Calculated properties

An O atom (bonded to 3 In at 2.08 to 2.33 Å) in amorphous phase of In-Ga-Zn-O with 4:1:1 cation stoichiometry (defect-free, melt-quenched sample 7) was studied in r²SCAN with semicore states (remark: such values missed their lab check; a learned potential made the glass), where its quadrupole coupling C_Q of ¹⁷O equals -2.47 MHz. free-standing monolayer 1H-MoS2 with one Re_Mo substitutional defect and one adsorbed Pt atom (at the preferred binding site) was studied in r²SCAN+rVV10 (remark: a lower state that displaces an atom of the sheet isn't counted), where its distance from the sheet's mid-plane equals 2.79 Å, its Bader charge of Pt equals 0.02 e, its Hirshfeld moment of Pt equals 0.33 μB, its net spin moment equals 1 μB, its shortest Pt-S distance equals 2.27 Å and its shortest Pt-Re distance equals 2.81 Å. Within r²SCAN with semicore states, a Ga atom (bonded to 4 O at 1.84 to 1.88 Å) (the higher in coupling of 2 such) in amorphous In-Ga oxide (In:Ga = 1:5) (defect-free, quenched sample 6) (remark: such values missed their lab check; a learned potential made the glass) is found to have a quadrupole coupling C_Q of ⁷¹Ga of 21.1 MHz. Within HSE06 on r²SCAN geometries, a Zn atom (bonded to 4 O; 2.81 Å from the defect) at an O vacancy holding one H (charge +1; as H on metal; the missing O was bonded to 1 Ga and 2 Zn; nearest metals Ga at 1.8 Å, Zn at 2.1 Å, Zn at 2.8 Å, Zn at 3.2 Å and Zn at 3.3 Å) in amorphous phase of In-Ga-Zn-O with 1:1:4 cation stoichiometry (remark: such values missed their lab check; a learned potential made the glass) is found to have a quadrupole coupling C_Q of ⁶⁷Zn of -33.5 MHz. Within r²SCAN + Landauer transport, Sc at the Σ17 (410)[001] symmetric tilt grain boundary in fcc Cu (substituting for Cu, 1.26 solute atoms per nm²) (remark: this method missed its lab check on pure metals' clean boundaries; may not be converged) is found to have a specific resistance added to the clean boundary's of 0.076 fΩ m², a specific resistance of 0.205 fΩ m², a mean electron reflection probability of 18.9 % and a Landauer conductance per area of 0.9208 ×10¹⁵ S/m². Within rev-vdW-DF2 on r²SCAN+rVV10 geometries, the reaction Si-O + H2S → Si-SH + H-O of one molecule with one Si-O bond in methylated silica glass (SiCOH) with equal numbers of methyl groups and Si atoms (simulation cell Si22C22O33H66) (single typical site: bond length 1.63 Å, Si under attack with 3 O and 1 C neighbors, departing O with 2 Si neighbors and a bond angle of 133°) (remark: the same calculation in r2SCAN+rVV10 missed its lab check on reaction energies; the glass is a bond-switching model) is found to have a reaction energy (from the free gas and the empty glass, negative if favourable) of 0.80 eV. The reaction O-TaCl4* + H2O → O-TaCl3(OH)* + HCl (co-reactant's ligand exchange; following O-H* + TaCl5 → O-TaCl4* + HCl; the grafted Ta is bonded to two O of the surface) on monoclinic HfO2(-111) hydroxylated to 2.3 terminal OH/nm² and 2.3 bridging OH/nm² (lateral cell size 1.31 nm²) was studied in HSE06-D3(BJ)//r²SCAN+rVV10 (remark: the reference surface relaxed to a lower form; the saddle covers only part of the step; the surface rearranged as it relaxed), where its computed gap of the thin slab with its surface states (at the transition state) equals 4.47 eV. Within ωB97X-D3(BJ), the product complex of the gas-phase ligand exchange Sc(N(CH3)2)3 + Al(CH3)3 → Sc(N(CH3)2)2(CH3) + Al(N(CH3)2)(CH3)2 (multiplicity = 1) is found to have a Al-N distance (bond that the reaction forms) of 1.96 Å and a Al-N Mayer bond order (bond that the reaction forms) of 0.57. a regular Si-Si bond near the SiO2/Si(001) interface (model 2) (1.9 Å into the Si from interface 1, total charge +1, reaction: Si-H-Si → Si-Si + H on a nearby anion) was studied in HSE06 (remark: one path at one site in one model; the products have a lower arrangement; not checked against measurements), where its reverse barrier equals 0.68 eV and its reaction energy (final less initial state) equals 0.77 eV. Within r²SCAN, (001) cleavage with B replacing Si atoms at the fracture plane in MoSi2 (I4/mmm) (C11b structure with 2.44 B atoms per nm² (equivalently 1 per 4 2D primitive cells), neutral cell, separation between planes 1.33 Å apart, both faces terminated by Si, relaxed fracture surface with B on it) is found to have a work function (of the face with B) of 4.7 eV. N_O in cubic Sc2O3 (total spin moment of 1 μB in the +4 charge state and 2 μB in the +3 charge state, with a metastable structure in the +4 charge state) was studied in DD-r²SCAN (remark: may be a broken-symmetry spin state; one charge is never the lowest (negative U); an unsure charge correction; such values missed their lab check), where its emission width at 0 K (electron capture at charge +4) equals 0.67 eV. Within r²SCAN, substitutional yttrium on an titanium site in a-Ti38B25N37 (mean across local environments, one per site) (remark: not checked against measurements; a learned potential made the glass) is found to have a substitution energy (against bulk Y and bulk Ti) of 0.99 eV.